Formula & Space group & System & Functional & N(E) within ~0.4 eV of E_F [states/eV per atom] \\
\hline
RuB2 & Pmmn & Zn substituting for Ru, 1 in 8 & DFT-PBEsol & 0.265 \\